compound	symmetry	functional	calculated least direct gap [eV]	calculated band gap with spin-orbit coupling [eV]
K2ThF7	C2/c	r2SCAN	1.46	1.34